First-principles data

Q: What does r²SCAN+rVV10 give for pseudomorphic V/Cu(110) (remark: this method missed its lab check on wetting)?
A: The formation energy per atom of monolayer 1 relative to the unstrained bulk metal (negative = wetting) is 0.85 eV, the film growth energy per atom for monolayer 2, referenced to the relaxed bulk metal is 0.03 eV, the film growth energy per atom for monolayer 3, referenced to the relaxed bulk metal is 0.22 eV, the difference in surface energy between the 1 ML-covered and clean substrate, film atoms referenced to the bulk metal is 1.52 J m-2, the energy released per atom on forming the first monolayer from free gas-phase atoms (positive if exothermic) is 4.06 eV and the first-monolayer subsurface energy relative to the surface overlayer, per atom (negative if burial is favoured) is -0.25 eV.

Task: estimate the r²SCAN+rVV10 result for pseudomorphic Os on Ir(110) (remark: this method missed its lab check on wetting).
Answer: formation energy per atom of monolayer 1 relative to the unstrained bulk metal (negative = wetting) 0.42 eV, film growth energy per atom for monolayer 2, referenced to the relaxed bulk metal 0.06 eV, film growth energy per atom for monolayer 3, referenced to the relaxed bulk metal 0.16 eV, difference in surface energy between the 1 ML-covered and clean substrate, film atoms referenced to the bulk metal 0.65 J m-2, energy released per atom on forming the first monolayer from free gas-phase atoms (positive if exothermic) 8.14 eV and first-monolayer subsurface energy relative to the surface overlayer, per atom (negative if burial is favoured) -0.39 eV

Q: What does rev-vdW-DF2 give for pseudomorphic Ir/Pd(100) (remark: the same calculation in r2SCAN+rVV10 missed its lab check on wetting)?
A: The formation energy per atom of monolayer 1 relative to the unstrained bulk metal (negative = wetting) is 0.89 eV, the film growth energy per atom for monolayer 2, referenced to the relaxed bulk metal is -0.16 eV, the film growth energy per atom for monolayer 3, referenced to the relaxed bulk metal is 0.02 eV, the difference in surface energy between the 1 ML-covered and clean substrate, film atoms referenced to the bulk metal is 1.85 J m-2, the energy released per atom on forming the first monolayer from free gas-phase atoms (positive if exothermic) is 6.82 eV and the first-monolayer subsurface energy relative to the surface overlayer, per atom (negative if burial is favoured) is -0.57 eV.

Q: What does r²SCAN+rVV10 give for pseudomorphic Ni/Pt(110) (remark: this method missed its lab check on wetting; the slab's magnetism may be an artefact)?
A: The formation energy per atom of monolayer 1 relative to the unstrained bulk metal (negative = wetting) is -0.41 eV, the film growth energy per atom for monolayer 2, referenced to the relaxed bulk metal is 0.71 eV, the difference in surface energy between the 1 ML-covered and clean substrate, film atoms referenced to the bulk metal is -0.60 J m-2 and the energy released per atom on forming the first monolayer from free gas-phase atoms (positive if exothermic) is 5.26 eV.

Task: estimate the PBEsol result for a pseudomorphically strained Al thin film on an adsorbate-free W-terminated WC(0001) substrate (remark: the same calculation in r2SCAN+rVV10 missed its lab check on wetting).
Answer: formation energy per atom of monolayer 1 relative to the unstrained bulk metal (negative = wetting) -0.80 eV, film growth energy per atom for monolayer 2, referenced to the relaxed bulk metal -0.26 eV, film growth energy per atom for monolayer 3, referenced to the relaxed bulk metal -0.02 eV, difference in surface energy between the 1 ML-covered and clean substrate, film atoms referenced to the bulk metal -1.74 J m-2 and energy released per atom on forming the first monolayer from free gas-phase atoms (positive if exothermic) 4.61 eV

Task: estimate the PBEsol result for pseudomorphic Pt on monolayer WS2 (remark: the same calculation in r2SCAN+rVV10 missed its lab check on wetting).
Answer: formation energy per atom of monolayer 1 relative to the unstrained bulk metal (negative = wetting) 2.03 eV, film growth energy per atom for monolayer 2, referenced to the relaxed bulk metal 0.30 eV, film growth energy per atom for monolayer 3, referenced to the relaxed bulk metal 0.21 eV and difference in surface energy between the 1 ML-covered and clean substrate, film atoms referenced to the bulk metal 3.79 J m-2

Task: estimate the PBEsol result for pseudomorphic Ru/Rh(100) (remark: the same calculation in r2SCAN+rVV10 missed its lab check on wetting).
Answer: formation energy per atom of monolayer 1 relative to the unstrained bulk metal (negative = wetting) 0.46 eV, film growth energy per atom for monolayer 2, referenced to the relaxed bulk metal -0.01 eV, film growth energy per atom for monolayer 3, referenced to the relaxed bulk metal 0.16 eV, difference in surface energy between the 1 ML-covered and clean substrate, film atoms referenced to the bulk metal 1.03 J m-2, energy released per atom on forming the first monolayer from free gas-phase atoms (positive if exothermic) 7.31 eV and first-monolayer subsurface energy relative to the surface overlayer, per atom (negative if burial is favoured) -0.51 eV

Q: What does rev-vdW-DF2 give for pseudomorphic W/Pd(110) (remark: the same calculation in r2SCAN+rVV10 missed its lab check on wetting)?
A: The formation energy per atom of monolayer 1 relative to the unstrained bulk metal (negative = wetting) is 1.11 eV, the film growth energy per atom for monolayer 2, referenced to the relaxed bulk metal is 0.16 eV, the film growth energy per atom for monolayer 3, referenced to the relaxed bulk metal is 0.46 eV, the difference in surface energy between the 1 ML-covered and clean substrate, film atoms referenced to the bulk metal is 1.64 J m-2, the energy released per atom on forming the first monolayer from free gas-phase atoms (positive if exothermic) is 7.62 eV and the first-monolayer subsurface energy relative to the surface overlayer, per atom (negative if burial is favoured) is -1.20 eV.

Task: estimate the rev-vdW-DF2 result for a pseudomorphically strained Nb thin film on an adsorbate-free Ta-terminated θ-TaN(0001) substrate (remark: the same calculation in r2SCAN+rVV10 missed its lab check on wetting).
Answer: formation energy per atom of monolayer 1 relative to the unstrained bulk metal (negative = wetting) -0.21 eV, film growth energy per atom for monolayer 2, referenced to the relaxed bulk metal 0.13 eV, film growth energy per atom for monolayer 3, referenced to the relaxed bulk metal 0.10 eV and difference in surface energy between the 1 ML-covered and clean substrate, film atoms referenced to the bulk metal -0.45 J m-2

Task: estimate the PBEsol result for pseudomorphic Nb/Os(0001) (remark: the same calculation in r2SCAN+rVV10 missed its lab check on wetting).
Answer: formation energy per atom of monolayer 1 relative to the unstrained bulk metal (negative = wetting) -0.12 eV, film growth energy per atom for monolayer 2, referenced to the relaxed bulk metal 0.23 eV, film growth energy per atom for monolayer 3, referenced to the relaxed bulk metal 0.33 eV, difference in surface energy between the 1 ML-covered and clean substrate, film atoms referenced to the bulk metal -0.29 J m-2 and first-monolayer subsurface energy relative to the surface overlayer, per atom (negative if burial is favoured) 0.22 eV

Q: What does PBEsol give for pseudomorphic Co/Ta(110) (remark: the same calculation in r2SCAN+rVV10 missed its lab check on wetting)?
A: The formation energy per atom of monolayer 1 relative to the unstrained bulk metal (negative = wetting) is 0.11 eV, the film growth energy per atom for monolayer 2, referenced to the relaxed bulk metal is 0.61 eV, the film growth energy per atom for monolayer 3, referenced to the relaxed bulk metal is 0.48 eV, the difference in surface energy between the 1 ML-covered and clean substrate, film atoms referenced to the bulk metal is 0.23 J m-2, the energy released per atom on forming the first monolayer from free gas-phase atoms (positive if exothermic) is 5.71 eV and the first-monolayer subsurface energy relative to the surface overlayer, per atom (negative if burial is favoured) is 0.11 eV.

Task: estimate the RPBE result for pseudomorphic Re on Ag(111) (remark: the same calculation in r2SCAN+rVV10 missed its lab check on wetting).
Answer: formation energy per atom of monolayer 1 relative to the unstrained bulk metal (negative = wetting) 2.48 eV, film growth energy per atom for monolayer 2, referenced to the relaxed bulk metal -0.74 eV, film growth energy per atom for monolayer 3, referenced to the relaxed bulk metal 0.57 eV, difference in surface energy between the 1 ML-covered and clean substrate, film atoms referenced to the bulk metal 5.17 J m-2, energy released per atom on forming the first monolayer from free gas-phase atoms (positive if exothermic) 4.57 eV and first-monolayer subsurface energy relative to the surface overlayer, per atom (negative if burial is favoured) -0.52 eV